DFT results

When single Cd atom on free-standing graphene with a six-atom vacancy (one ring removed) whose 6 edge atoms are substituted by N (where it lands) is calculated with r2SCAN+rVV10 (remark: the spin state depends on the k-mesh), the Hirshfeld moment of Cd is 0.02 μB and the net spin moment is 0.98 μB.